Calculated properties

Compound & Space group & System & Functional & Remark & Result \\
\hline
CF$_2$I⁺ formation from an isolated CF$_2$ICF$_2$I molecule (e⁻ + CF$_2$ICF$_2$I → CF$_2$I + CF$_2$I⁺ + 2e⁻) & - & parent molecule: tetrafluoro-1,2-diiodoethane & PBE0-D3(BJ)//ωB97X-D3(BJ) & - & minimum energy thermochemically required for the reaction at 0 K 11.55 eV \\
reaction 2 MoOF4(g) + 3 HCHO(g) → Mo(s) + MoO2F2(g) + 3 CO(g) + 6 HF(g) & - & - & ωB97M-V with measured sublimation enthalpies & this method missed its lab check & reaction enthalpy ΔH at T = 298 K 0.35 eV \\
Si(100)-(2×1), with one H on each dimer atom & - & reaction MoO2Cl2 → MoOCl2* + O*, 1.18 nm² cell & r2SCAN+rVV10 & this method missed its lab check on barriers; a spin crossing wasn't calculated; a structure isn't fully relaxed; the path was followed in a higher electronic state & E$_{TS}$ − E(separated reactants) 0.69 eV \\
SiO2 on Si(111) & - & Si atom (bonded to 3 O at 1.62 to 1.64 Å and 1 Si at 2.38 Å; 1.4 Å from the defect's centre; 3.7 Å into the amorphous SiO2 from the interface) at an O vacancy (charge 0; 5.1 Å into the amorphous SiO2 from the interface) in a stack & HSE06 & one small model of the interface & q_Si (IAO, ground state) 1.41 e \\
PtS$_2$/Ga$_2$S$_3$ heterobilayer with polar α-In$_2$Se$_3$-type Ga$_2$S$_3$ & - & 1×1 PtS$_2$ on the octahedral side of a 1×1 polar layer, the latter strained to match with its dipole pointing away from the interface & rev-vdW-DF2 with spin-orbit coupling & not checked against measurements & VBM relative to the vacuum level above (at 0.33 of the way from Γ to K) -6.304 eV; share of the VBM partial charge density in layer 1 from the bottom 13 %; share of the VBM partial charge density in layer 2 from the bottom 87 %; CB edge position (M point) vs. top vacuum level -5.273 eV; layer-resolved CBM weight (layer 1, numbered bottom to top) 95 %; layer-resolved CBM weight (layer 2, numbered bottom to top) 5 % \\
ZB GaAs & - & T = 300 K, BTE-RTA & HSE06 (partly with r2SCAN force constants) + Boltzmann transport (3- and 4-phonon and isotope scattering) & - & phonon mean free path (MFP) at which cumulative κ reaches 10% of the total 26 nm; phonon mean free path (MFP) at which cumulative κ reaches 50% of the total 210 nm; phonon mean free path (MFP) at which cumulative κ reaches 90% of the total 2000 nm \\
dissociative ionization of gas-phase ClO$_2$ by electron impact to give ClO⁺ + O + 2e⁻ & - & - & ωB97M-V//ωB97X-D3(BJ) & not checked against measurements & minimum energy thermochemically required for the reaction at 0 K 13.24 eV \\
Zn$_2$SiO$_4$ in non-crystalline form & - & reaction Si-O + HF → Si-F + H-O of one molecule with one Si-O bond, at one 1.61 Å bond picked as typical, with the attacked Si bonded to 4 O, and the leaving O to 1 Si and 2 Zn at angles of 130° and 139° to the bond, in the product & r2SCAN+rVV10 & a learned potential made the glass; other bonds change too; the molecule splits at another bond first; the attacked bond doesn't fully break & leaving-group distance d(Si–O_lg) at the attacked Si 1.72 Å; separation between the Si under attack and the incoming molecule's F 1.91 Å; distance between the F of the molecule and the transferred H 2.64 Å; interatomic distance between the departing O and the migrating H 1.09 Å \\
the aqueous conversion of [In(C3H2O4)(H2O)4]⁺ (octahedral, singlet, ligand bound by 2 carboxyl O) to [In(C3H3O4)(OH)(H2O)4]⁺ (octahedral, singlet, ligand bound by 1 carboxyl O, protonated at carboxyl O) & - & balanced by liquid water; ligand, in any protonation state: malonate & ωB97M-V/SMD//B3LYP-D4 with no outer waters & not checked against measurements & Gibbs energy change under standard-state conditions at 25 °C 15.3 kJ/mol \\
am-Ga$_2$O$_3$ & - & Ga atom (bonded to 4 O at 1.86 to 1.90 Å) (the lower in coupling of 2 such), pristine, quenched model 3 & LAK on r2SCAN geometries & such values missed their lab check; a learned potential made the glass; the sign means little, as η is near 1 & gallium-71 quadrupolar coupling C_Q -16.9 MHz \\
amorphous In-Ga-Zn-O (In:Ga:Zn = 2:1:2) & - & In atom (with a share of the trapped electrons; neighbours O at 2.15, 2.18, 2.19, 2.24 and 2.41 Å; nearest metal Ga at 2.73 Å; 1.94 Å from the defect) at an O vacancy (charge 0; the missing O was bonded to 1 In and 2 Ga; nearest metals Ga at 1.2 Å, In at 1.9 Å, Ga at 2.1 Å, Ga at 3.3 Å and Zn at 3.4 Å) & r2SCAN & not checked against measurements; a learned potential made the glass; it may ionize in a larger cell; with the core hole its sign may differ & initial-state chemical shift of the In 1s binding energy from its mean in the defect-free film -0.09 eV; In 1s binding energy shift without final-state effects, relative to the same atom in the absence of the defect 0.30 eV \\
RhSi & Pnma & cobalt atom occupying a rhodium lattice site (Co$_\text{Rh}$) & RPBE & not checked against measurements; it's magnetic in only some functionals & ΔE$_f$ relative to the most stable Co site (Rh-rich limit set by E$_f$ = 0 for a native defect) 1.16 eV; ΔE$_f$ relative to the most stable Co site (Si-rich limit set by E$_f$ = 0 for a native defect) 0.00 eV; defect formation energy relative to the lowest-energy Co site, with chemical potentials halfway between their extremes 0.00 eV \\
amorphous In-Ga-Zn-O (In:Ga:Zn = 1:4:1) & - & O atom (bonded to 1 In and 2 Ga at 1.87 to 2.08 Å), pristine, quenched model 2 & r2SCAN with semicore states & such values missed their lab check; a learned potential made the glass & ¹⁷O QCC (C_Q) 5.61 MHz \\
bare Pt(111) & - & reaction HfCl4 → HfCl3* + Cl* at a full inhibitor layer of butanethiol (bound by BuSH → C4H9S* + ½ H2; 5.4 per nm²), less one molecule per cell,, 1.67 nm² cell, gas at 10 Pa & transition-state theory on optB88-vdW//r2SCAN+rVV10 & not checked against measurements; from a constrained structure, not a true saddle; the inhibitors move aside, over an unknown barrier; the product can fall back, so it assumes a further step that takes 1 s; the top may be a constrained point on the way into the layer; with estimated vibrations & base-10 logarithm of the per-site net rate in s⁻¹ at 150 °C, assuming no competing reactions -2.9; base-10 logarithm of the per-site net rate in s⁻¹ at 250 °C, assuming no competing reactions -4.8; base-10 logarithm of the per-site net rate in s⁻¹ at 350 °C, assuming no competing reactions -5.9 \\
amorphous InGaZnO4 (cooled at 270 K/ps) & - & O atom (bonded to 2 Ga and 1 Zn; 3.09 Å from the defect) at interstitial H (charge -1; as H on metal; nearest metals Ga at 1.7 Å, Ga at 1.8 Å, Ga at 2.5 Å, In at 2.8 Å and Ga at 3.2 Å) & r2SCAN & such values missed their lab check; a learned potential made the glass; usually not the lowest form at this charge; includes a lasting rearrangement of the glass & ¹⁷O QCC (C_Q) 5.58 MHz; asymmetry parameter of the nuclear quadrupole interaction 0.42 \\
BF$_3$ on Si$_{0.5}$Ge$_{0.5}$(100)-(2×1):Cl, one Cl on every dimer atom & - & intact molecule, surface coverage 0.82 nm^-2 & r2SCAN+rVV10 & not checked against measurements; one random arrangement of the alloy & binding energy to the surface (negative if bound) -0.21 eV \\